transition-state theory on HSE06-D3(BJ)//r2SCAN+rVV10 predicts that the reaction O-H* + MoO2Cl2 → O-MoO2Cl* + HCl at a full inhibitor layer of butylphosphonic acid (bound by BuPO3H2 + OH* → PC4H10O3* + H2O; 0.7 per nm²) on methylated a-SiO2 representing SiOCH, with surface densities of 2.8 nm⁻² for Si-CH3 and 1.4 nm⁻² for OH (1.45 nm² cell, gas at 10 Pa) (remark: not checked against measurements; an unconfirmed saddle; one patch of a glass that a learned potential made; the slab may have a lower form; with estimated vibrations) has a log10[k(400 °C)/s⁻¹] for the adsorbed precursor state reacting of 1.2.